Computed values

compound	space group	method	hole conductivity effective mass (directional harmonic mean) [m_e]
Cd6Se2TeS3	P1	LDA	0.168
Al5PBi2Sb2	Imm2	optB86b-vdW	0.114